Simulation summary

hexagonal Ga2Zn3N4 (space group P6_3mc, no. 186) by DFT-r2SCAN → volume 11.5 Å3/atom
Sr3Pt2O7 (space group Cmc21) by DFT-r2SCAN → volume 13.4 Å3/atom